Calculated properties

- 4H-SiC in P63mc, Ti_Si-Si_C associate, 4H polytype, charge +1, spin 1/2, on the quasi-cubic site of C and the quasi-cubic site of Si, about C3v symmetry, nucleus: C with 3 Si at 1.86 to 1.90 Å and 1 Ti at 1.97 Å, 3.02 Å from the atom with the most spin, mean of 3 alike: HSE06 isotropic ¹³C hyperfine coupling constant 6.07 MHz, ¹³C anisotropic hyperfine parameter b (A∥ = a + 2b) 4.54 MHz, Voronoi atomic spin population ρ 0.039 electrons, PAW-sphere s spin population of the atom 0.001 electrons, net p-electron spin within the atom's projector augmented-wave sphere 0.020 electrons
- C in Fd-3m, Mg on C's site next to S on C's site, charge +1, spin 1/2, about C3v symmetry, nucleus: C with 4 C at 1.51 to 1.55 Å, 2.31 Å from the atom with the most spin, mean of 6 alike: DD-PBE0 on HSE06 geometries isotropic ¹³C hyperfine coupling constant 7.97 MHz, ¹³C anisotropic hyperfine parameter b (A∥ = a + 2b) 1.37 MHz, Voronoi atomic spin population ρ 0.010 electrons
- h-BN, Mg_B-C_B associate, at the measured lattice, charge +1, spin 1/2, about C1 symmetry, nucleus: C with 3 N at 1.31 to 1.40 Å, part of the defect, 4.02 Å from the atom with the most spin: DD-PBE0 on HSE06 geometries isotropic ¹³C hyperfine coupling constant 0.02 MHz, ¹³C anisotropic hyperfine parameter b (A∥ = a + 2b) -0.48 MHz, Voronoi atomic spin population ρ -0.001 electrons
- monoclinic HfO2 in P21/c, Mg_Hf-C_O associate, charge +1, spin 1/2, on the O site with 3 Hf at a mean 2.08 Å, about C1 symmetry, nucleus: C with 2 O at 1.41 to 1.43 Å, 1 Mg at 2.16 Å and 2 Hf at 2.40 to 2.66 Å, part of the defect and with the most spin: PBEsol on HSE06 geometries isotropic ¹³C hyperfine coupling constant 57.2 MHz, ¹³C anisotropic hyperfine parameter b (A∥ = a + 2b) 60.2 MHz, Voronoi atomic spin population ρ 0.542 electrons